DFT results

We ran LAK on r2SCAN geometries on hexagonal ZnO (P63mc) in which H substitutes for 2.08% of the O (dopant concentration 8.8×10²⁰ cm⁻³) (periodic array of neutral dopants, at the undoped r2SCAN lattice, site symmetry 3m, no spin-orbit coupling) (remark: not checked against measurements; another form is close in energy, and other methods may prefer it) and found that its band velocity relative to the undoped band's (corrected for the array's band folding, at the Fermi surface) is 0.91, its spectral weight kept by the unfolded band (at the Fermi surface) is 91 %, its share of the band on H (at the Fermi surface) is 0.6 % and its share of the band on the replaced atom before doping (at the Fermi surface) is 1.1 %.

When SiGe (F-43m) with P replacing 1.56% of the Ge atoms (3.7×10²⁰ cm⁻³) (ordered alloy, periodic array of neutral dopants, at the undoped r2SCAN lattice, no spin-orbit coupling) is calculated with HSE06 on r2SCAN geometries (remark: not checked against measurements), the band velocity relative to the undoped band's (corrected for the array's band folding, at the Fermi surface) is 0.98, the spectral weight kept by the unfolded band (at the Fermi surface) is 91 %, the share of the band on P (at the Fermi surface) is 3.9 % and the share of the band on the replaced atom before doping (at the Fermi surface) is 0.8 %.

When the 4H polytype of SiC (P6₃mc) with gallium substituted for 2.78% of its silicon atoms (1.3×10²¹ dopants per cm³) (periodic array of neutral dopants, site beside 4 C (hexagonal), at the undoped r2SCAN lattice, site symmetry 3m, no spin-orbit coupling) is calculated with HSE06 on r2SCAN geometries (remark: not checked against measurements; another form is close in energy, and other methods may prefer it; the mass is rough, as the band is strongly mixed), the band velocity relative to the undoped band's (corrected for the array's band folding, at the Fermi surface) is 0.99.

We ran r2SCAN on Y-doped InGaZnO₄ (R3m, 25% of Zn sites substituted, 3.1×10²¹ cm⁻³) (crystal with Ga and Zn in separate layers, periodic array of neutral dopants, at the undoped r2SCAN lattice, no spin-orbit coupling) (remark: not checked against measurements) and found that its band velocity relative to the undoped band's (corrected for the array's band folding, at the Fermi surface) is 1, its spectral weight kept by the unfolded band (at the Fermi surface) is 93 %, its share of the band on Y (at the Fermi surface) is 2.6 % and its share of the band on the replaced atom before doping (at the Fermi surface) is 1.9 %.